Simulation summary

bare W(110) slab, HfCl4 adsorbed on a full inhibitor layer of p-toluidine (bound by toluidine → C7H8N* + ½ H2; 2.0 per nm²), less one molecule per cell,, 1.48 nm² supercell
functional: transition-state theory on r2SCAN+rVV10
remark: not checked against measurements; with estimated vibrations
Arrhenius activation energy Ea,des for desorption of the intact molecule, T = 250 °C: 3.57 eV
lg(A/s⁻¹) for desorption of the undissociated molecule, T = 250 °C: 18.3
log10 of the molecular desorption rate constant in s⁻¹ at 150 °C: -24.3
log10 of the molecular desorption rate constant in s⁻¹ at 250 °C: -16.1
log10 of the molecular desorption rate constant in s⁻¹ at 350 °C: -10.6

methylated a-SiO2 slab modeling SiOCH, bearing 2.8 Si-CH3 groups and 1.4 OH groups per nm², acetylacetone (enol) adsorbed, 1.45 nm² supercell
functional: transition-state theory on optB88-vdW//r2SCAN+rVV10
remark: not checked against measurements; one patch of a glass that a learned potential made; the slab may have a lower form
Arrhenius activation energy Ea,des for desorption of the intact molecule, T = 250 °C: 0.89 eV
log10 of the molecular desorption rate constant in s⁻¹ at 150 °C: 6.8
log10 of the molecular desorption rate constant in s⁻¹ at 250 °C: 8.9
log10 of the molecular desorption rate constant in s⁻¹ at 350 °C: 10.3
log10 of the molecular desorption rate constant in s⁻¹ at 450 °C: 11.2

NH2/NH-terminated amorphous Si3N4 (4.3 NH2/nm², 4.3 NH/nm²), ZrCl4 adsorbed, 1.16 nm² supercell
functional: transition-state theory on r2SCAN+rVV10
remark: not checked against measurements; one patch of a glass that a learned potential made; the slab has a lower form
Arrhenius activation energy Ea,des for desorption of the intact molecule, T = 250 °C: 1.96 eV
lg(A/s⁻¹) for desorption of the undissociated molecule, T = 250 °C: 17.8
log10 of the molecular desorption rate constant in s⁻¹ at 150 °C: -5.6
log10 of the molecular desorption rate constant in s⁻¹ at 250 °C: -1.1
log10 of the molecular desorption rate constant in s⁻¹ at 350 °C: 1.9
log10 of the molecular desorption rate constant in s⁻¹ at 450 °C: 4.0

bare Mo(110) slab, trimethylgallium adsorbed on a full inhibitor layer of aniline (bound by aniline → C6H6N* + ½ H2; 2.6 per nm²), 1.54 nm² supercell
functional: transition-state theory on r2SCAN+rVV10
remark: not checked against measurements; with estimated vibrations
Arrhenius activation energy Ea,des for desorption of the intact molecule, T = 250 °C: 0.60 eV
lg(A/s⁻¹) for desorption of the undissociated molecule, T = 250 °C: 16.1
log10 of the molecular desorption rate constant in s⁻¹ at 150 °C: 9.0
log10 of the molecular desorption rate constant in s⁻¹ at 250 °C: 10.3
log10 of the molecular desorption rate constant in s⁻¹ at 350 °C: 11.2

bare Ru(0001) slab, tris(dimethylamino)silane adsorbed on a full inhibitor layer of aniline (bound by aniline → C6H6N* + ½ H2; 1.9 per nm²), less one molecule per cell,, 1.57 nm² supercell
functional: transition-state theory on rev-vdW-DF2//r2SCAN+rVV10
remark: not checked against measurements; with estimated vibrations
Arrhenius activation energy Ea,des for desorption of the intact molecule, T = 250 °C: 1.05 eV
log10 of the molecular desorption rate constant in s⁻¹ at 150 °C: 8.5
log10 of the molecular desorption rate constant in s⁻¹ at 250 °C: 10.9
log10 of the molecular desorption rate constant in s⁻¹ at 350 °C: 12.5

a-Al2O3 with an OH site density of 7.2 sites/nm², aniline adsorbed, 1.11 nm² supercell
functional: transition-state theory on ωB97M-V//r2SCAN+rVV10
remark: not checked against measurements; one patch of a glass that a learned potential made; the slab has a lower form
Arrhenius activation energy Ea,des for desorption of the intact molecule, T = 250 °C: 1.41 eV
log10 of the molecular desorption rate constant in s⁻¹ at 150 °C: 1.2
log10 of the molecular desorption rate constant in s⁻¹ at 250 °C: 4.5
log10 of the molecular desorption rate constant in s⁻¹ at 350 °C: 6.6
log10 of the molecular desorption rate constant in s⁻¹ at 450 °C: 8.2

a-HfO2 with an OH site density of 6.7 sites/nm², tetrakis(dimethylamido)hafnium adsorbed on a full inhibitor layer of methoxytrimethylsilane (bound by SiMe3(OMe) + H* → SiC3H9* + CH4O; 2.5 per nm²), less one molecule per cell,, 1.19 nm² supercell
functional: transition-state theory on rev-vdW-DF2//r2SCAN+rVV10
remark: not checked against measurements; one patch of a glass that a learned potential made; with estimated vibrations
Arrhenius activation energy Ea,des for desorption of the intact molecule, T = 250 °C: 0.72 eV
log10 of the molecular desorption rate constant in s⁻¹ at 150 °C: 10.6
log10 of the molecular desorption rate constant in s⁻¹ at 250 °C: 12.2